DFT results

According to DFT-PBEsol, S substituting for Ru at the coincidence interface of RuAl(110) with Ta-terminated WC-type TaN(0001) (one solute atom per 1.51 nm², matched at 6:10 surface cells, rotated by 24.7°, TaN strained by 1.6% and -0.5%) (remark: not checked against measurements; an idealized interface, with no sites tried inside the TaN; the solute relaxes over 1 Å off that site) has a minimum segregation energy over all sites, relative to a substitutional site in bulk RuAl (negative if bound) of -1.46 eV. At the DFT-r2SCAN level, Si at a Ru site of the [1-10] Σ9 (221) symmetric tilt grain boundary in RuAl with the CsCl structure (areal solute density 1/0.80 nm⁻²) (remark: not checked against measurements) shows a minimum segregation energy over all sites, relative to a substitutional site in bulk RuAl (negative if bound) of -1.47 eV.